formula & symmetry & system & theory & remark & result \\
\hline
SbNbC2 & - & sheet, two layers, turned 180°, Sb over C & HSE03 & - & calculated band gap 0.57 eV \\
ordered In0.25Al0.75As0.5P0.5 & Amm2 & (1+1) SL & r2SCAN & - & mean distance from P to its 4 nearest neighbours 2.434 Å \\
C2 Nb1 Pb1 Si2 Sn2 & Pm & (2+2) SL & PBEsol & - & calculated band gap 0.00 eV \\
ordered SnS0.25Se0.25Te0.5 & Pm & - & rev-vdW-DF2 & - & volume 29.2 Å³ per atom \\
ordered Ga0.5Al0.25In0.25Sb & Pmm2 & (1+1) SL & SevenNet-0 (machine-learned potential) & - & shear modulus (Hill average) 14.57 GPa; Young's modulus (Hill average) 39.05 GPa; Poisson's ratio (Hill average) 0.340; Vickers hardness (empirical estimate) 2.201 GPa; longitudinal speed of sound in a polycrystal 3.455 km/s; transverse speed of sound in a polycrystal 1.702 km/s \\
Br2 Ni1 & - & freestanding sheet, untwisted bilayer, Br over a subsurface Br site of the other layer & SevenNet-l3i5+D3(BJ) (machine-learned potential) & - & binding energy of the two layers 0.249 J/m² \\
ordered Mg0.5Zn0.5S0.25Se0.5Te0.25 & P-421m & (2+2) SL & PBE & - & hole mass (harmonic mean over directions) 0.421 m_e \\
Bi1 Sb1 Se2 Te1 & - & freestanding sheet, 2L, parallel, top-layer Se over bottom-layer Te & HSEsol & doubtful & ionization energy 5.64 eV \\